When cadmium iron silicide (Cd2Fe3Si) (R-3m) (ε_biax = +2.4% in the (0001) plane, all other strains zero) is calculated with DFT (r2SCAN), the density of states within about 0.2 eV of the Fermi level is 0.492 states/eV per atom, the spin polarisation near the Fermi level is -39.79 %, the largest spin moment on one atom is 2.729 μB and the mean in-plane stress, positive in tension is 5.744 GPa.
We ran hybrid DFT (HSE06) on Y3AsTe2 (P-3m1) and found that its density of states within about 0.2 eV of the Fermi level is 0.400 states/eV per atom, its shear modulus (Hill average) is 40.17 GPa, its Young's modulus (Hill average) is 101.0 GPa, its elastic constant C11 is 122.0 GPa, its elastic constant C12 is 34.64 GPa and its elastic constant C13 is 53.01 GPa.
When intermetallic Zr2ZnIn (Pmmm) is calculated with GAM, the density of states within about 0.2 eV of the Fermi level is 0.834 states/eV per atom, the mean Fermi velocity is 2.921 10⁵ m/s, the Drude plasma energy (mean over directions) is 3.573 eV and the resistivity times mean free path, ρλ (mean over directions) is 14.08 10⁻¹⁶ Ω m².
We ran DFT (r2SCAN) on Ge2TeSe6 (C2/m) (cell parameters taken from Sn2TeSe6) and found that its density of states within about 0.2 eV of the Fermi level is 0.096 states/eV per atom.
We ran hybrid DFT (HSE06) on PbSi5C2 (Amm2) and found that its density of states within about 0.2 eV of the Fermi level is 0.146 states/eV per atom.
We ran r2SCAN+rVV10 on NbGa3 (I4/mmm) (+1.6% uniaxial strain along [001], other dimensions held) and found that its density of states within about 0.2 eV of the Fermi level is 0.141 states/eV per atom, its energy relative to the unstrained cell is 3.186 meV/atom and its uniaxial stress, positive in tension is 4.184 GPa.
We ran DFT-LDA on manganese cobalt germanide (Mn2CoGe) (F-43m) (+1.5% strain applied along the [001] axis) and found that its density of states within about 0.2 eV of the Fermi level is 0.836 states/eV per atom, its mean Fermi velocity is 1.298 10⁵ m/s, its spin polarisation near the Fermi level is 90.16 %, its largest spin moment on one atom is 2.400 μB, its energy relative to the unstrained cell is 0.663 meV/atom and its uniaxial stress, positive in tension is 1.424 GPa.
We ran hybrid DFT (HSE06) on Sr2CuO3 (Immm) (-1.2% biaxial strain in the (001) plane) and found that its density of states within about 0.2 eV of the Fermi level is 0.089 states/eV per atom, its energy relative to the unstrained cell is 2.405 meV/atom and its mean in-plane stress, positive in tension is -2.295 GPa.
We ran DFT (r2SCAN) on intermetallic LaPd2Au (P4/mmm) and found that its density of states within about 0.2 eV of the Fermi level is 0.234 states/eV per atom and its mean Fermi velocity is 6.129 10⁵ m/s.
When TaW3 (Immm) (-2% biaxial strain in the (001) plane) is calculated with hybrid DFT (HSE06), the density of states within about 0.2 eV of the Fermi level is 0.313 states/eV per atom, the mean Fermi velocity is 8.621 10⁵ m/s, the energy relative to the unstrained cell is 21.34 meV/atom and the mean in-plane stress, positive in tension is -10.81 GPa.
When HfZrGeN (P-6m2) (cell parameters taken from HfZrSnN) is calculated with LDA+SOC, the density of states within about 0.2 eV of the Fermi level is 0.403 states/eV per atom.
When As2O2Se (I4/mmm) is calculated with DFT (PBEsol), the density of states within about 0.2 eV of the Fermi level is 0.065 states/eV per atom.
We ran mBEEF on HfPt2Ga (P63/mmc) and found that its density of states within about 0.2 eV of the Fermi level is 0.392 states/eV per atom.
When TaRuPtNi (Pmmm) is calculated with WC, the density of states within about 0.2 eV of the Fermi level is 0.785 states/eV per atom and the mean Fermi velocity is 2.798 10⁵ m/s.
When YAu2Si2 (I4/mmm) is calculated with r2SCAN+rVV10, the density of states within about 0.2 eV of the Fermi level is 0.226 states/eV per atom.
When hafnium niobium vanadium carbide (HfNbV2C4) (P2/m) is calculated with DFT (r2SCAN), the density of states within about 0.2 eV of the Fermi level is 0.448 states/eV per atom.
We ran SCAN on intermetallic NbPt2 (Fd-3m) and found that its density of states within about 0.2 eV of the Fermi level is 0.985 states/eV per atom.
When Ba2ZnSi (R3m) (on the lattice of Ba2AuSi) is calculated with hybrid DFT (HSE06), the density of states within about 0.2 eV of the Fermi level is 0.599 states/eV per atom and the mean Fermi velocity is 2.691 10⁵ m/s.
We ran DFT (PBEsol) on intermetallic Cd2Zr2Zn (I4/mmm) (cell parameters taken from Mg2Zr2Zn) and found that its density of states within about 0.2 eV of the Fermi level is 0.730 states/eV per atom, its Drude plasma energy (mean over directions) is 4.384 eV, its Drude plasma energy (in the basal plane) is 5.032 eV, its Drude plasma energy (along c) is 2.647 eV, its resistivity times mean free path, ρλ (mean over directions) is 13.98 10⁻¹⁶ Ω m² and its resistivity times mean free path, ρλ (in the basal plane) is 10.37 10⁻¹⁶ Ω m².
We ran DFT (PBEsol) on intermetallic MoPt2Au2 (P-3m1) and found that its density of states within about 0.2 eV of the Fermi level is 0.866 states/eV per atom, its shear modulus (Hill average) is 49.31 GPa, its Young's modulus (Hill average) is 137.7 GPa, its elastic constant C11 is 328.7 GPa, its elastic constant C12 is 233.6 GPa and its elastic constant C13 is 143.2 GPa.
When Ti2TaMo3 (Cmm2) is calculated with DFT-LDA, the density of states within about 0.2 eV of the Fermi level is 1.240 states/eV per atom.
We ran DFT (PBEsol) on ordered Hf1.5Zr0.5Rh (P4/mmm) and found that its density of states within about 0.2 eV of the Fermi level is 0.784 states/eV per atom, its shear modulus (Hill average) is 58.61 GPa, its Young's modulus (Hill average) is 155.5 GPa, its elastic constant C11 is 235.6 GPa, its elastic constant C12 is 128.0 GPa and its elastic constant C13 is 109.7 GPa.
When intermetallic Li3Tl (Fm-3m) (ε_biax = +1% in the (111) plane, all other strains zero) is calculated with PBEsol+SOC, the density of states within about 0.2 eV of the Fermi level is 0.398 states/eV per atom and the mean Fermi velocity is 7.834 10⁵ m/s.
When SrAlO3 (Pm-3m) (+1.5% shear strain between [110] and [001]) is calculated with AM05, the density of states within about 0.2 eV of the Fermi level is 0.763 states/eV per atom, the energy relative to the unstrained cell is 0.497 meV/atom and the shear stress is 0.999 GPa.
When HfNb3C4 (Pm-3m) is calculated with hybrid DFT (HSE06), the density of states within about 0.2 eV of the Fermi level is 0.298 states/eV per atom.
We ran r2SCAN+SOC on intermetallic Hf4PtPd (P4/mmm) (+2.4% [001] uniaxial strain, lateral dimensions fixed) and found that its density of states within about 0.2 eV of the Fermi level is 0.584 states/eV per atom and its uniaxial stress, positive in tension is 3.894 GPa.
When ruthenium nickel silicide (RuNiSi2) (Cm) is calculated with optB88-vdW, the density of states within about 0.2 eV of the Fermi level is 0.312 states/eV per atom and the mean Fermi velocity is 3.252 10⁵ m/s.
We ran SCAN on A15 Cr3Ge (ε_biax = -4.5% in the (111) plane, all other strains zero) and found that its density of states within about 0.2 eV of the Fermi level is 0.660 states/eV per atom.
When calcium rhodium oxide (CaRh2O6) (P-31m) is calculated with WC, the density of states within about 0.2 eV of the Fermi level is 0.856 states/eV per atom, the spin polarisation near the Fermi level is 35.34 % and the largest spin moment on one atom is 0.395 μB.
When intermetallic Ti2Ta3 (R-3m) is calculated with DFT-LDA, the density of states within about 0.2 eV of the Fermi level is 1.648 states/eV per atom.
We ran hybrid DFT (HSE06) on HfOs4Pt (F-43m) and found that its density of states within about 0.2 eV of the Fermi level is 1.106 states/eV per atom.
When vanadium manganese gallium carbide (VMn3Ga2C2) (P3m1) is calculated with OFR2, the density of states within about 0.2 eV of the Fermi level is 0.515 states/eV per atom, the spin polarisation near the Fermi level is -31.40 % and the largest spin moment on one atom is 2.478 μB.